formula  space group  system  theory  result  experiment
HgAg₂GeTe₂S₂  C2  -  r2SCAN  density 6.189 g cm⁻³; average nearest-neighbor distance 2.462 Å; lattice constant a 13.40 Å; unit-cell parameter b 5.973 Å; unit-cell edge length c 5.967 Å; angle between the a and c axes of the conventional cell 114.8 °  -
CaRb₂Br₂I₂  I4/mmm  -  HSE06  density 3.434 g cm⁻³; average nearest-neighbor distance 3.163 Å; lattice constant a 5.674 Å; unit-cell edge length c 18.76 Å; mean separation ⟨d⟩ between bromine and its 2 closest neighbors 2.837 Å  -
rock-salt cadmium monosulfide  -  +2% biaxial strain in the (001) plane  r2SCAN  density 5.755 g cm⁻³; average nearest-neighbor distance 2.688 Å; shortest S–X distance (X in the first shell) 2.688 Å; first-shell S bond distance (max.) 2.784 Å; strain along the (001) plane normal -1.520 %  unstrained CdS (greenockite, P63mc): density 4.9 g/cm³ (298 K)
Hf-Zr-Rh-Cu compound Hf₅ZrRh₄Cu₂  I4/mmm  -  r2SCAN  density 12.31 g cm⁻³; average nearest-neighbor distance 2.808 Å; lattice constant a 4.624 Å; unit-cell edge length c 19.20 Å; mean separation ⟨d⟩ between hafnium and its 8 closest neighbors 2.810 Å; mean separation ⟨d⟩ between zirconium and its 8 closest neighbors 2.824 Å  -
ZnMg₄S₂Te₃  R3m  -  r2SCAN  density 3.608 g cm⁻³; average nearest-neighbor distance 2.571 Å; lattice constant a 4.288 Å; unit-cell edge length c 52.84 Å; average distance from the Mg site to its 4 nearest neighbors 2.636 Å  -
strontium sodium nitride (SrNaN)  Cmcm  -  PBEsol  density 3.915 g cm⁻³; average nearest-neighbor distance 2.532 Å; lattice constant a 4.940 Å; unit-cell parameter b 7.899 Å; unit-cell edge length c 5.419 Å; mean radius of the first coordination shell around the sodium site 2.485 Å  -
Hf2TeSe4S2  C2  -  r²SCAN+rVV10  density 6.274 g cm⁻³; average nearest-neighbor distance 2.618 Å; lattice constant a 6.567 Å; unit-cell parameter b 11.40 Å; unit-cell edge length c 6.115 Å; angle between the a and c axes of the conventional cell 90.30 °  -
rubidium potassium sodium fluoride (RbKNaF₃)  Imm2  -  r2SCAN  density 2.999 g cm⁻³; average nearest-neighbor distance 2.383 Å; mean separation ⟨d⟩ between sodium and its 5 closest neighbors 2.314 Å; mean separation ⟨d⟩ between potassium and its 5 closest neighbors 2.502 Å  -
Zr-Ti-Pb-Sn compound Zr₂Ti₂PbSn  I4mm  -  r2SCAN  density 7.854 g cm⁻³; average nearest-neighbor distance 2.892 Å; lattice constant a 4.025 Å; unit-cell edge length c 15.76 Å; average distance from the Sn site to its 9 nearest neighbors 2.907 Å  -
zinc yttrium oxide (ZnY₂O₄)  Cmcm  -  r2SCAN  density 5.503 g cm⁻³; average nearest-neighbor distance 2.174 Å; lattice constant a 3.226 Å; unit-cell parameter b 10.66 Å; unit-cell edge length c 10.78 Å; average distance from the Zn site to its 2 nearest neighbors 2.026 Å  -
Ti2SnS2Se4  P3m1  -  r²SCAN+D3(BJ)  density 4.890 g cm⁻³; average nearest-neighbor distance 2.544 Å; lattice constant a 3.594 Å; unit-cell edge length c 18.05 Å; average distance from the Ti site to its 6 nearest neighbors 2.535 Å  -
Sn₃NO₄F₃  R3  -  HSE06  density 3.933 g cm⁻³; average nearest-neighbor distance 1.757 Å; shortest O–X distance (X in the first shell) 1.243 Å; first-shell O bond distance (max.) 2.117 Å  -
Ca4Zn4SiGe3  Imm2  -  r2SCAN  density 4.304 g cm⁻³; average nearest-neighbor distance 2.690 Å; lattice constant a 4.239 Å; unit-cell parameter b 16.55 Å; unit-cell edge length c 7.345 Å; mean separation ⟨d⟩ between silicon and its 3 closest neighbors 2.426 Å  -
NaTi2BiO6  R3  -  r2SCAN  density 5.987 g cm⁻³; average nearest-neighbor distance 1.964 Å; lattice constant a 5.462 Å; unit-cell edge length c 13.64 Å; mean separation ⟨d⟩ between titanium and its 6 closest neighbors 1.985 Å  Na0.5Bi0.5TiO3 (alloy, rhombohedral perovskite, R3c): density 6.01 g/cm³ (ceramic, X-ray density, powder XRD Rietveld)
hcp gold  -  -1% uniaxial strain along [11-20]  r2SCAN  density 18.68 g cm⁻³; average nearest-neighbor distance 2.857 Å; shortest Au–X distance (X in the first shell) 2.857 Å; first-shell Au bond distance (max.) 2.955 Å  unstrained Au (fc cubic, Fm-3m): density 19.3 g/cm³ (293 K)
gallium indium phosphide (Ga₂In₅P₇)  Imm2  -  HSE06  density 4.579 g cm⁻³; average nearest-neighbor distance 2.465 Å; lattice constant a 4.081 Å; unit-cell parameter b 28.69 Å; unit-cell edge length c 5.763 Å; mean separation ⟨d⟩ between indium and its 4 closest neighbors 2.540 Å  -
W-Ni-Pd compound WNiPd₃  Cm  -  r2SCAN  density 13.30 g cm⁻³; average nearest-neighbor distance 2.631 Å; lattice constant a 8.593 Å; unit-cell parameter b 3.729 Å; unit-cell edge length c 6.125 Å; angle between the a and c axes of the conventional cell 134.4 °  -
Sr-Ca-Cd compound SrCaCd₂  Fm3̄m  -  r2SCAN  density 4.808 g cm⁻³; average nearest-neighbor distance 3.407 Å; lattice constant a 7.868 Å; average distance from the Cd site to its 8 nearest neighbors 3.407 Å  -
InCaO₂I  C2/m  -  HSE06  density 5.015 g cm⁻³; average nearest-neighbor distance 2.379 Å; lattice constant a 11.30 Å; unit-cell parameter b 4.044 Å; unit-cell edge length c 9.307 Å; angle between the a and c axes of the conventional cell 102.1 °  -
Ca-Ni-Pt-Ga compound Ca₄NiPt₃Ga₂  Cm  -  r2SCAN  density 7.582 g cm⁻³; average nearest-neighbor distance 2.696 Å; lattice constant a 6.961 Å; unit-cell parameter b 8.894 Å; unit-cell edge length c 6.954 Å; angle between the a and c axes of the conventional cell 106.3 °  -
WMo2Cr  F-43m  -1.5% biaxial strain in the (001) plane  r2SCAN  density 12.34 g cm⁻³; average nearest-neighbor distance 2.654 Å; shortest Mo–X distance (X in the first shell) 2.654 Å; first-shell Mo bond distance (max.) 2.654 Å; strain along the (001) plane normal 0.945 %  -
LiCd2GaO4  I-42m  -  HSE06  density 5.581 g cm⁻³; average nearest-neighbor distance 1.968 Å; lattice constant a 4.793 Å; unit-cell edge length c 9.468 Å; average distance from the Cd site to its 4 nearest neighbors 2.177 Å  -
PtLaSiN  P4/nmm  -  r2SCAN  density 9.318 g cm⁻³; average nearest-neighbor distance 2.081 Å; lattice constant a 3.975 Å; unit-cell edge length c 8.482 Å; average distance from the Pt site to its 4 nearest neighbors 2.428 Å  -
Mg-Hf-Ni-Zn compound MgHfNiZn  F4̄3m  -  r2SCAN  density 8.640 g cm⁻³; average nearest-neighbor distance 2.732 Å; lattice constant a 6.310 Å; average distance from the Ni site to its 8 nearest neighbors 2.732 Å  -